{"formula": "defect antifluorite Li6CoO4", "case": "manganese on the lithium site (Mn(Li)) (site 2 of 2), 8.33% Mn substitution", "xc": "r2SCAN meta-GGA", "net spin magnetisation per cell [μB]": 10, "max. atomic spin moment m_s [μB]": 3.732}
{"formula": "Ba2UCu2S5", "sg": "C2/m", "case": "neutral Li interstitial, 30-atom cell", "xc": "r2SCAN meta-GGA", "net spin magnetisation per cell [μB]": 7, "max. atomic spin moment m_s [μB]": 2.281}